Formula	Space group	Functional	Result
Ir2 O9 Sr4	#164	r2SCAN	bulk modulus B_0 103 GPa
MnAl2O4 spinel	Fd-3m	HSE06	mean atomic volume 9.8 Å3/atom